At the HSE06 level, a regular Si-Si bond near the interface of SiO2 on relaxed Si0.75Ge0.25(001) (1.3 Å into the Si0.75Ge0.25 from interface 2, at a site bonded to 2 O + 2 Si, Fermi level at the VBM of Si0.75Ge0.25) (remark: one site in one model; not checked against measurements) shows a charge-state 0 formation energy measured from the as-built neutral site of 0.00 eV.